Simulation summary

formula & symmetry & method & result \\
\hline
orthorhombic Ga2Ca3GeSi & Imm2, no. 44 & r2SCAN meta-GGA & interband ε2 (0.5 eV) 5.9; interband ε2 (0.75 eV) 5.1; interband ε2 (1 eV) 12; interband ε2 (1.25 eV) 13; interband ε2 (1.5 eV) 7.4; interband ε2 (2 eV) 13 \\
Ba2YCr3O8 & P4/mmm & r2SCAN+U & interband ε2 (0.5 eV) 0.10; interband ε2 (0.75 eV) 0.12; interband ε2 (1 eV) 0.21; interband ε2 (1.25 eV) 0.58; interband ε2 (1.5 eV) 1.7; interband ε2 (2 eV) 0.74 \\
Ag9Al2Sn & P4/mmm & r2SCAN meta-GGA & interband ε2 (3 eV) 7.5; interband ε2 (5 eV) 4.5 \\
monoclinic NbZrCa2N4 & P2/m, no. 10 & r2SCAN meta-GGA & interband ε2 (0.5 eV) 1.9; interband ε2 (0.75 eV) 1.1; interband ε2 (1 eV) 2.3; interband ε2 (1.25 eV) 1.2; interband ε2 (1.5 eV) 0.48; interband ε2 (2 eV) 0.52 \\
monoclinic Sn2CuLa8 & C2/m, no. 12 & r2SCAN meta-GGA & interband ε2 (3 eV) 12; interband ε2 (5 eV) 5.4 \\
tetragonal InNi5V & P4/mmm, no. 123 & r2SCAN meta-GGA & interband ε2 (3 eV) 14; interband ε2 (5 eV) 6.4 \\
orthorhombic GaCu2Ca2 & Immm, no. 71 & r2SCAN meta-GGA & interband ε2 (0.5 eV) 35; interband ε2 (0.75 eV) 67; interband ε2 (1 eV) 39; interband ε2 (1.25 eV) 24; interband ε2 (1.5 eV) 24; interband ε2 (2 eV) 9.7 \\
Pd12PtSn3 & P4/mmm & r2SCAN meta-GGA & interband ε2 (0.5 eV) 105; interband ε2 (0.75 eV) 64; interband ε2 (1 eV) 54; interband ε2 (1.25 eV) 47; interband ε2 (1.5 eV) 36; interband ε2 (2 eV) 24 \\
orthorhombic ZnCuCa & Imm2, no. 44 & r2SCAN meta-GGA & interband ε2 (3 eV) 5.9; interband ε2 (5 eV) 3.5 \\
BaZnGa6 & P4/mmm & r2SCAN meta-GGA & interband ε2 (0.5 eV) 115; interband ε2 (0.75 eV) 51; interband ε2 (1 eV) 36; interband ε2 (1.25 eV) 33; interband ε2 (1.5 eV) 23; interband ε2 (2 eV) 21 \\
monoclinic NbTiZr & C2/m, no. 12 & r2SCAN meta-GGA & interband ε2 (3 eV) 17; interband ε2 (5 eV) 9.0 \\
orthorhombic NiNbAs & Pnma, no. 62 & r2SCAN meta-GGA & interband ε2 (0.5 eV) 77; interband ε2 (0.75 eV) 52; interband ε2 (1 eV) 38; interband ε2 (1.25 eV) 28; interband ε2 (1.5 eV) 23; interband ε2 (2 eV) 21 \\
tetragonal Cu3Mg2Sc & P4/mmm, no. 123 & r2SCAN meta-GGA & interband ε2 (0.5 eV) 110; interband ε2 (0.75 eV) 46; interband ε2 (1 eV) 21; interband ε2 (1.25 eV) 15; interband ε2 (1.5 eV) 15; interband ε2 (2 eV) 11 \\
orthorhombic Zn8AuAg4 & Pmm2, no. 25 & r2SCAN meta-GGA & interband ε2 (3 eV) 8.7; interband ε2 (5 eV) 2.9 \\
cubic SnPdIrSc & F-43m, no. 216 & r2SCAN meta-GGA & interband ε2 (0.5 eV) 46; interband ε2 (0.75 eV) 59; interband ε2 (1 eV) 15; interband ε2 (1.25 eV) 6.1; interband ε2 (1.5 eV) 12; interband ε2 (2 eV) 12 \\
NiPt2Cu & P4/mmm & r2SCAN meta-GGA & interband ε2 (0.5 eV) 78; interband ε2 (0.75 eV) 60; interband ε2 (1 eV) 51; interband ε2 (1.25 eV) 32; interband ε2 (1.5 eV) 26; interband ε2 (2 eV) 21 \\
TaMn2Ni9 & P4/mmm & r2SCAN meta-GGA & interband ε2 (0.5 eV) 53; interband ε2 (0.75 eV) 59; interband ε2 (1 eV) 55; interband ε2 (1.25 eV) 40; interband ε2 (1.5 eV) 31; interband ε2 (2 eV) 32 \\
monoclinic GaAu2Sr2 & C2/m, no. 12 & r2SCAN meta-GGA & interband ε2 (0.5 eV) 75; interband ε2 (0.75 eV) 42; interband ε2 (1 eV) 29; interband ε2 (1.25 eV) 19; interband ε2 (1.5 eV) 16; interband ε2 (2 eV) 13 \\
Cu4Ag3 & C2/m & r2SCAN meta-GGA & interband ε2 (3 eV) 5.5; interband ε2 (5 eV) 4.3 \\
tetragonal AuPt2Ca3 & P4/mmm, no. 123 & r2SCAN meta-GGA & interband ε2 (0.5 eV) 17; interband ε2 (0.75 eV) 14; interband ε2 (1 eV) 21; interband ε2 (1.25 eV) 37; interband ε2 (1.5 eV) 39; interband ε2 (2 eV) 12 \\
orthorhombic Sn3CuCa2 & Pmm2, no. 25 & r2SCAN meta-GGA & interband ε2 (3 eV) 14; interband ε2 (5 eV) 6.6 \\
hexagonal Rh5Y & P6/mmm, no. 191 & r2SCAN meta-GGA & interband ε2 (3 eV) 16; interband ε2 (5 eV) 6.7 \\
tetragonal Cu8CaAs4 & I4/m, no. 87 & r2SCAN meta-GGA & interband ε2 (3 eV) 13; interband ε2 (5 eV) 7.5 \\
monoclinic Ga3Mg9La & C2/m, no. 12 & r2SCAN meta-GGA & interband ε2 (3 eV) 9.7; interband ε2 (5 eV) 2.6 \\